Simulation summary

[r²SCAN with HSE06 band edges] Pb2ZrTiO6 (space group P4mm, #99), Nb_Zr center (remark: further charges may be stable): transition level above valence band (+1/0) = 2.96 eV, transition level below conduction band (+1/0) = 0.52 eV
[r2SCAN] Sr2CoOsO6 (space group P-1, #2), 189Os Mössbauer spectrum: quadrupole coupling (Os) = -8.74 mm/s, field gradient Vzz (Os) = -12.3 ×10²¹ V/m², field gradient's asymmetry (Os) = 0.64